First-principles data

When the initial uptake of MoOF4 after the inhibitor aniline (100 Pa; a full layer wherever it stays) on bare TiN(100) vs. amorphous SiO2 (4.1 OH nm⁻²) (at 10 Pa precursor) is calculated with transition-state theory on rev-vdW-DF2//r2SCAN+rVV10 (no better than guessing on published processes) (remark: this method missed its lab check on sticking probabilities; first steps on ideal surfaces, not a film's selectivity; one patch of a glass that a learned potential made; the slab has a lower form; this approach missed its lab check on selectivity; uptake on TiN(100) is rough), the log10(rate on TiN(100) / rate on SiO2) at 250 °C is -11.6, the log10(rate on TiN(100) / rate on SiO2) at 400 °C is -8.9 and the log10(rate on TiN(100) / rate on SiO2) at 550 °C is -7.1.